{"compound": "Fe5AlSi4", "space_group": "No. 4", "method": "DFT-r2SCAN", "maximum atomic magnetic moment μ_max [μ_B]": 1.83, "spontaneous magnetization [T]": 0.66, "spin polarization ratio at the Fermi energy (absolute value) [%]": 66, "energy of the lowest non-ferromagnetic order relative to the ferromagnetic state [meV per magnetic atom]": 12}
{"compound": "Ba2Ni3N2", "space_group": "Aea2", "method": "DFT-r2SCAN", "remark": "the magnetic order is undecided", "maximum atomic magnetic moment μ_max [μ_B]": 0.38, "spontaneous magnetization [T]": 0.10, "spin polarization ratio at the Fermi energy (absolute value) [%]": 5, "energy of the lowest non-ferromagnetic order relative to the ferromagnetic state [meV per magnetic atom]": 0.0}
{"compound": "trirutile iron(III) tellurate", "method": "r2SCANh", "maximum atomic magnetic moment μ_max [μ_B]": 4.01, "spontaneous magnetization [T]": 0.00, "energy of the lowest non-ferromagnetic order relative to the ferromagnetic state [meV per magnetic atom]": -86, "expt.": "ordered moment = 4.19 μB (for Fe, 4.2 K)"}
{"compound": "Mn2Ni", "space_group": "No. 139", "method": "DFT-r2SCAN", "maximum atomic magnetic moment μ_max [μ_B]": 3.73, "spontaneous magnetization [T]": 0.00, "spin polarization ratio at the Fermi energy (absolute value) [%]": 0.00, "energy of the lowest non-ferromagnetic order relative to the ferromagnetic state [meV per magnetic atom]": -137}